Calculated properties

Calculations on polar orthorhombic (Pca21) HfO2 with Sc on 18.8% of the cation sites and compensating vacancies on 4.69% of the O sites (stress-free, one quasi-random Hf26Sc6O61 cell, single domain, axis 1 the long one and 3 along the polarization as counted from fluorite) with HSE06 hybrid DFT (remark: not checked against measurements; the polar phase is strongly distorted; a more distorted form of the stress-free polar phase is lower) yield an elastic constant C44 of 69 GPa, an elastic constant C55 of 43 GPa and an elastic constant C66 of 84 GPa.
With HSE06//r²SCAN+rVV10, we obtain for the removal of one surface atom as NH3(g) on rearranged form of amorphous Si3N4 with NH2 and NH, after adsorbing 1.7 HCl per nm² (1.16 nm² cell) (remark: not checked against measurements; a rebuilt layer, which a real surface needn't reach; an upper bound; one patch of a glass that a learned potential made) a removal energy (at the easiest site found, with any ligands taken from the surface) of 2.58 eV.
With r2SCAN meta-GGA, we obtain for an Mo atom dissolved interstitially in amorphous La2O3 (q = +6, ensemble mean over amorphous models, lowest-energy site in each) (remark: this method missed its lab check; a learned potential made the glass) a distance from Mo to its nearest atom of 1.86 Å.
Calculations on a freestanding 0.72-nm-thick (0001)-oriented thin film of TaN in P-6m2 (5 atomic planes, Ta termination on each side, ordered Cl adsorption on the top surface at 6.7 atoms nm⁻², [1-100] transport at 300 K) with PBEsol + non-self-consistent spin-orbit coupling on rescaled r²SCAN geometries (remark: not checked against measurements; a slightly lower magnetic state may exist; the adsorbed atoms are so close that they probably repel and overlap) yield a ballistic conductance per width of 4.27 G₀/nm, a ballistic conductance per cross-sectional area of 0.461 ×10¹⁵ S/m², a ratio to the bulk's ballistic conductance per area of 24.3 and a ratio to the bulk's conductivity (at the same constant relaxation time) of 21.4.
Calculations on the surface reaction RuO3(OH)(ads) + H(ads) → RuO3(ads) + H2O(ads) on Ru(10-11) with harmonic transition-state theory on RPBE//rev-vdW-DF2 (remark: the saddle is only one stage's, and another may be higher; the barrier may be far too high, as the path may not begin at the reactant's lowest pose; the path may not begin at the reactant's pose; DFT didn't follow the whole path) yield a log10 of the backward rate constant in s⁻¹ (300 °C, per site at unit coverages) of 7.7.
With HSE06 + transition-state theory with a kT/h prefactor, we obtain for an O vacancy near the interface of La-doped HfO2/SiO2 on Si(001) (0.2 Å into the amorphous HfO2 from interface 2, the first interface of SiO2 with HfO2, total charge +1, reaction: H in the O vacancy → the vacancy + H on a nearby anion) (remark: one path at one site in one model; not checked against measurements) a log10 of the zero-point-corrected forward rate per second (at 125 °C) of -8.2 and a log10 of the zero-point-corrected forward rate per second (at 400 °C) of 0.7.
With HISS, we obtain for O interstitial in amorphous InGaZnO4 (cooling rate 270 K/ps) (at a site where it rests at charge 0 as a peroxide ion, with O bonded to Zn at 1.91 Å, Ga at 2.05 Å, and O bonded to Ga at 1.98 Å, Zn at 1.99 Å, Fermi level at the conduction band minimum, against ½O2) (remark: a learned potential made the glass; not checked against measurements, and a related check on crystals missed; a single hole may be bound too weakly; one site in one model) a formation energy (charge -1) of -0.79 eV.
Calculations on the reaction 2 [Al(N(CH3)2)3]2(g) + TiCl4(g) → TiAl2(s) + 2 Al(N(CH3)2)Cl2(g) + 10 CH3NCH2(g) + 5 H2(g) with optB88-vdW//rev-vdW-DF2 (remark: this method missed its lab check, putting depositions too far uphill) yield an electronic reaction energy of 18.10 eV, a reaction free energy with each gas at 1 bar (200 °C) of 5.60 eV, a reaction free energy with each gas at 1 bar (300 °C) of 3.39 eV and a reaction free energy with each gas at 1 bar (400 °C) of 1.17 eV.